Simulation summary

When CaAsP2 (C2/m) is calculated with LDA (remark: doubtful: it includes the strain energy of another functional's geometry), the formation enthalpy is -0.61 eV/atom.
We ran MACE-MPA-0 (machine-learned potential) on an isolated sheet of BiSbI5Br and found that its formation enthalpy is -0.66 eV/atom.
We ran PBE on Li2ScAg2 (C2/m) (remark: doubtful: it includes the strain energy of another functional's geometry) and found that its formation enthalpy is -0.15 eV/atom.
When TiTaSi4 (C2/m) is calculated with WC (remark: doubtful: it includes the strain energy of another functional's geometry), the formation enthalpy is -0.50 eV/atom.
When ordered InTe0.5Se0.5 (P3m1) is calculated with r²SCAN (remark: doubtful: it includes the strain energy of another functional's geometry), the formation enthalpy is -0.55 eV/atom.
When PtRu2GaAl2 (Cmmm) is calculated with LDA (remark: doubtful: it includes the strain energy of another functional's geometry), the formation enthalpy is -0.71 eV/atom.
We ran PBE on TaNiAl2 (I-4m2) and found that its formation enthalpy is -0.22 eV/atom.
We ran PBEsol+D3(BJ) on Ga2AlNAs2 (I-4m2) (remark: doubtful: it includes the strain energy of another functional's geometry) and found that its formation enthalpy is -0.17 eV/atom.
When Pd2GeSi (Pmn21) is calculated with LDA (remark: doubtful: it includes the strain energy of another functional's geometry), the formation enthalpy is -0.57 eV/atom.
When Cd4SO3 (Pm-3m) is calculated with PBEsol, the formation enthalpy is -0.80 eV/atom.
We ran PBE on L12 MnNi3 (Pm-3m) (remark: doubtful: it includes the strain energy of another functional's geometry) and found that its formation enthalpy is -0.10 eV/atom.
We ran SevenNet-l3i5+D3(BJ) (machine-learned potential) on a sheet of SnZnSe2 (R3m) (1 layer) and found that its formation enthalpy is -0.30 eV/atom.